Simulation summary

r2SCAN run on Cs₂Pa₃O₈ (C2/m) finished: D(EF) with spin-orbit interaction = 0.55 per eV per atom
r2SCAN run on MgZr2Ni (P4mm) finished: average net Bader charge per Mg atom = 1.31 e, average net Bader charge per Zr atom = 0.25 e, average net Bader charge per Ni atom = -1.82 e
r2SCAN run on ZnBeSe₂ (Cm) finished: me* = 0.22 m_0
r2SCAN run on La3RuCu (C2/m) finished: intensity reflection coefficient at 450 nm = 57 %, intensity reflection coefficient at 550 nm = 59 %, intensity reflection coefficient at 633 nm = 58 %, intensity reflection coefficient at 650 nm = 58 %
r2SCAN run on yttrium indium oxide (P6₃/mmc) finished: n(O 2p) per atom summed over filled states = 5.0, centre of gravity of the occupied O 2p states with respect to the top of the valence band = -1.63 eV
r2SCAN run on Hf4Ni15Ga (P4/mmm) finished: total spin magnetization with SOC = 0.28 μB per formula unit
HSE06 run on LiPbBrF2 (Cmcm) finished: calculated smallest valence-to-conduction band separation at the same k-point = 5.17 eV, bandgap calculated with spin–orbit coupling (SOC) = 4.24 eV, calculated direct gap Eg,dir with spin-orbit coupling included = 4.54 eV
r2SCAN run on CrRuZn (I4mm) finished: d ln μ/d ln V of the magnetic moment μ = 1.32, modulus of hydrostatic compression = 168 GPa
r2SCAN run on VMo₂Si (Ama2) finished: resistivity–mean free path product along the worst axis = 13.7 ×10⁻¹⁶ Ω m²
r2SCAN+U run on MnSc2SnO6 (R3) finished: n(Sn 5p) per atom summed over filled states = 0.9, centre of gravity of the occupied Sn 5p states with respect to the top of the valence band = -4.86 eV, n(O 2p) per atom summed over filled states = 5.1, centre of gravity of the occupied O 2p states with respect to the top of the valence band = -3.23 eV
HSE06 run on Tl3US4 (Cmmm) finished: calculated smallest valence-to-conduction band separation at the same k-point = 1.02 eV
r2SCAN run on CaIrZnGe (R3m) finished: absorption cross section per unit volume of a small sphere in water from 400 to 700 nm = 24 μm²/μm³, absorption cross section per unit volume of a small sphere in water from 700 to 1350 nm = 6.0 μm²/μm³